First-principles data

When a (10-10) slab of Sc2AlN3 (scandium aluminum nitride) (thickness ≈ 8 Å, indexed as {211} in the underlying cubic cell, Lu substituted for the outermost Sc) is calculated with PBE, the EA is 2.93 eV.